Calculated properties

* In3Ir2Zr3 (space group P-62m): mBEEF (remark: doubtful: it includes the strain energy of another functional's geometry) E_f -0.73 eV atom⁻¹
* Al4CdMgO8 (space group F-43m): vdW-DF2 E_f -3.03 eV atom⁻¹
* C3FLa2LiO9 (space group P-6m2): DFT-LDA E_f -2.68 eV atom⁻¹
* Zn5S2Se2Te (space group Imm2): r2SCAN+rVV10 E_f -0.81 eV atom⁻¹
* CuS (space group F-43m): HSE06 hybrid DFT E_f -0.08 eV atom⁻¹ [measured: CuS (covellite, P63/mmc): formation enthalpy -53.1 kJ/mol (298.15 K)]
* Ca2Cu3Sn (space group R-3m): r2SCAN meta-GGA E_f -0.22 eV atom⁻¹
* Pd2PtTa (space group P4/mmm): GGA-PBEsol E_f -0.44 eV atom⁻¹
* BaLa2O2 (space group I4/mmm): LAK E_f -2.53 eV atom⁻¹